Simulation summary

| Formula | Symmetry | Method | Hole effective mass (harmonic mean over directions) [mₑ] | Highest Γ-point phonon frequency of the simulation cell [cm^-1] |
|---|---|---|---|---|
| La2InGaO6 | R-3 | DFT-PBEsol | 1.477 | 657.6 |